Computed values

Formula; Case; Theory; Remark; Binding energy E_b of the titanium 2p3/2 level with respect to the vacuum level of the surface without adsorbates (calibrated to one measured line) [eV]
TiO2(001) (anatase, hydroxylated, terminal OH at 4.7 nm⁻²); "surface Ti atom (bonded to 6 O; 1.6 Å below the adsorbate-free surface's top heavy atom) beside intact adsorbed HfCl4, at a coverage of 0.78/nm²"; HSE06 ΔSCF on r2SCAN+rVV10 geometries; "its lab check passed, but had no case like this; the real surface's full reconstruction is left out; its calibration, in a metal, may not carry over; less sure, as electrons probably drifted into a level that the hole pulls down; less sure for a transition metal in a compound"; 464.07